{"compound": "reaction Ru(acac)2(CO)2* + O* → Ru(CH3C(O)CHC(CH2)O)(acac)(CO)2* + OH* on Ru(0001)", "system": "acac: acetylacetonate", "method": "harmonic transition-state theory on rev-vdW-DF2", "remark": "this method missed its lab check on barriers", "log10 of the forward rate coefficient in s⁻¹ per surface site at 200 °C, for unit coverages of the reactants": 1.2, "log10 of the forward rate coefficient in s⁻¹ per surface site at 300 °C, for unit coverages of the reactants": 3.2, "log10 of the forward rate coefficient in s⁻¹ per surface site at 400 °C, for unit coverages of the reactants": 4.7, "log10 of the site-normalized backward rate constant in s⁻¹ at unit coverages, 300 °C": -5.2}
{"compound": "Al(N(CH₃)₂)Cl* decomposition to AlCl* and N(CH₃)₂* on the Al termination of Al₃Ta(110)", "method": "harmonic transition-state theory on r2SCAN+rVV10//rev-vdW-DF2", "remark": "the same calculation in rev-vdW-DF2 missed its lab check on barriers", "base-10 logarithm of the forward reaction rate constant in s⁻¹ at 200 °C": 0.4, "base-10 logarithm of the forward reaction rate constant in s⁻¹ at 300 °C": 2.7, "base-10 logarithm of the forward reaction rate constant in s⁻¹ at 400 °C": 4.3, "log10 of the site-normalized backward rate constant in s⁻¹ at unit coverages, 300 °C": 9.3}
{"compound": "reaction Zn(C2H5)(hfac)* → Zn(hfac)* + C2H5* on Rh(111)", "system": "hfac: hexafluoroacetylacetonate", "method": "harmonic transition-state theory on RPBE//rev-vdW-DF2", "remark": "the reactant is unbound in this method, so this means little", "base-10 logarithm of the forward reaction rate constant in s⁻¹ at 200 °C": 11.4, "base-10 logarithm of the forward reaction rate constant in s⁻¹ at 300 °C": 11.6, "base-10 logarithm of the forward reaction rate constant in s⁻¹ at 400 °C": 11.7}
{"compound": "CCCCC* → CCCC* + C* on Mo(321)", "method": "harmonic transition-state theory on rev-vdW-DF2", "remark": "this method missed its lab check on barriers", "base-10 logarithm of the forward reaction rate constant in s⁻¹ at 200 °C": 5.8, "base-10 logarithm of the forward reaction rate constant in s⁻¹ at 300 °C": 7.1, "base-10 logarithm of the forward reaction rate constant in s⁻¹ at 400 °C": 8.0, "log10 of the site-normalized backward rate constant in s⁻¹ at unit coverages, 300 °C": 6.6}
{"compound": "surface reaction SiC(a) → C(a) + Si(a) on the Ir(211) facet", "method": "harmonic transition-state theory on r2SCAN+rVV10//rev-vdW-DF2", "remark": "the same calculation in rev-vdW-DF2 missed its lab check on barriers", "base-10 logarithm of the forward reaction rate constant in s⁻¹ at 200 °C": 8.7, "base-10 logarithm of the forward reaction rate constant in s⁻¹ at 300 °C": 9.5, "base-10 logarithm of the forward reaction rate constant in s⁻¹ at 400 °C": 10.1, "log10 of the site-normalized backward rate constant in s⁻¹ at unit coverages, 300 °C": 1.2}
{"compound": "reaction HCl* → Cl* + H* on Mo/Si-terminated tetragonal MoSi2(110)", "method": "harmonic transition-state theory on RPBE//rev-vdW-DF2", "remark": "the saddle is mainly another motion than the bond's breaking", "base-10 logarithm of the forward reaction rate constant in s⁻¹ at 200 °C": 13.0, "base-10 logarithm of the forward reaction rate constant in s⁻¹ at 300 °C": 13.1, "base-10 logarithm of the forward reaction rate constant in s⁻¹ at 400 °C": 13.0, "log10 of the site-normalized backward rate constant in s⁻¹ at unit coverages, 300 °C": 3.2, "base-10 logarithm of the reactive sticking coefficient at 300 °C": -1.4}
{"compound": "the reaction Al(C2H5)3* → Al(C2H5)2* + C2H5* on Al/Sc-terminated Al3Sc(111) precovered with 10.3 Sc per nm²", "system": "1.16 nm² cell", "method": "harmonic transition-state theory on rev-vdW-DF2", "remark": "this method missed its lab check on clean surfaces' barriers; the surface itself rearranges; the saddle has no imaginary mode on a rigid slab; the program warned about an electronic state; may be too fast, as any rise to the separated fragments isn't counted", "base-10 logarithm of the forward reaction rate constant in s⁻¹ at 200 °C": 7.3, "base-10 logarithm of the forward reaction rate constant in s⁻¹ at 300 °C": 8.5, "base-10 logarithm of the forward reaction rate constant in s⁻¹ at 400 °C": 9.3}